Calculated properties

GAM run on Sc5Bi4Te (Immm) finished: mean atomic volume = 27.9 Å3/atom
LDA run on C5FeO5 (C2/c), under 4 GPa (remark: doubtful) finished: orientationally averaged effective hole mass (harmonic average) = 4.913 m_0